Simulation summary

Compound; Space group; System; Theory; Remark; E_surf [J m⁻²]
Hf2TiCN2; I4/mmm; (001) face, d_slab = 20.6 Å; r²SCAN+SOC; -; 1.15
platinum nickel germanide PtNiGe; Pmmn; (100) face, d_slab = 7.0 Å; RPBE; doubtful: it includes the strain energy of another functional's geometry; 0.89
titanium silicide TiSi; Cmmm; (100) face, d_slab = 7.2 Å; r²SCAN+rVV10; doubtful: it includes the strain energy of another functional's geometry; 1.85
gallium aluminum phosphide GaAl2P3; P3m1; (11-20) face, d_slab = 7.7 Å; DFT-PBEsol; -; 0.94
rubidium zirconium iron arsenide RbZrFeAs2; I-4m2; (100) face, d_slab = 4.2 Å; DFT-PBEsol; -; 0.84
platinum palladium germanide PtPdGe2; Pmn21; (010) face, d_slab = 5.8 Å; DFT-PBE; -; 1.23
iridium cobalt silicide IrCoSi2; P21; (001) face, d_slab = 9.2 Å; DFT-PBE; -; 1.48
α-Ta2C; -; (10-10) face, d_slab = 13.4 Å; SCAN; doubtful: it includes the strain energy of another functional's geometry; 3.83
wurtzite CdS; -; (10-10) face, d_slab = 10.9 Å; DFT-PBE; -; 0.32
magnesium zinc sulfide Mg3ZnS4; P4/mmm; (110) face, d_slab = 7.6 Å; DFT (LDA); -; 0.55
WGeSi; I4mm; (110) surface, 7.0 Å film; DFT-PBE; -; 1.91
scandium aluminum nitride ScAlN2; Pna21; (010) face, d_slab = 13.7 Å; DFT-PBEsol; -; 1.86